First-principles data

Na2HgS2 (space group No. 61) by r2SCAN+rVV10 => bulk elastic modulus 25 GPa
BaIn2Bi (space group No. 63) by r2SCAN+rVV10 => bulk elastic modulus 32 GPa
Ba3Pd6Tl5 (space group No. 71) by r²SCAN => bulk elastic modulus 57 GPa
Hg2GeSiAs4 (space group No. 82) by r²SCAN => bulk elastic modulus 64 GPa
Ga4TeSe3 (space group P63mc) by r2SCAN+D4 => bulk elastic modulus 29 GPa
MgZn3Se4 (space group No. 121) by r2SCAN+rVV10 => bulk elastic modulus 63 GPa
NdCu3Ga4O12 (space group Im-3) by r2SCAN+U => bulk elastic modulus 218 GPa
Rb2MgSnTe4 (space group No. 121) by r2SCAN+rVV10 => bulk elastic modulus 20 GPa
PrCrB4 (space group No. 55) by r²SCAN => bulk elastic modulus 187 GPa
AgCdGaTe3 (space group No. 20) by r2SCAN+rVV10 => bulk elastic modulus 46 GPa
Bi24V2O41 (space group P222) by PBEsol => bulk elastic modulus 55 GPa
Sc3Te2S2 (space group R-3m) by r²SCAN => bulk elastic modulus 33 GPa
Ca3AlSb3 (space group No. 62) by r²SCAN => bulk elastic modulus 41 GPa; vs observed: bulk modulus = 39.1 GPa (speed of sound)
CoP2 (space group P21/c) by r²SCAN => bulk elastic modulus 176 GPa
Sn3Te4 (space group No. 166) by r2SCAN+rVV10 => bulk elastic modulus 32 GPa
Na2ZnSnO4 (space group P2/m) by r²SCAN => bulk elastic modulus 111 GPa
osarsite (OsAsS) (space group No. 14) by r2SCAN+rVV10 => bulk elastic modulus 190 GPa
Mn3Ir (space group P63/mmc) by r²SCAN => bulk elastic modulus 136 GPa
Ni2Se3 (space group No. 163) by r2SCAN+rVV10 => bulk elastic modulus 76 GPa
Ag2BeSiTe4 (space group No. 121) by r²SCAN => bulk elastic modulus 49 GPa
Ba11Mg8Bi14 (space group No. 12) by r²SCAN => bulk elastic modulus 31 GPa
CaMgZn4 (space group No. 216) by r²SCAN => bulk elastic modulus 61 GPa
Y3Au4Zn2 (space group No. 38) by r2SCAN+rVV10 => bulk elastic modulus 103 GPa
ZrMn6Ge6 (space group No. 191) by r²SCAN => bulk elastic modulus 144 GPa